First-principles data

Q: What does r2SCAN+D4 give for hexagonal PtTe in P63mc, #186?
A: The shear modulus is 16 GPa and the Young's modulus E is 45 GPa.